{"compound": "YScZr", "space_group": "P3m1", "method": "DFT-PBEsol", "formation energy from the elements [eV/atom]": 0.08}
{"compound": "Cd5Se3Te2", "space_group": "R3m", "method": "DFT-PBEsol", "formation energy from the elements [eV/atom]": -0.48}
{"compound": "YAlF6", "space_group": "Fm-3m, No. 225", "method": "mBEEF", "formation energy from the elements [eV/atom]": -4.15}
{"compound": "Rb2TlInO4", "space_group": "P2/m, No. 10", "method": "MACE-MPA-0 (machine-learned potential)", "formation energy from the elements [eV/atom]": -1.37}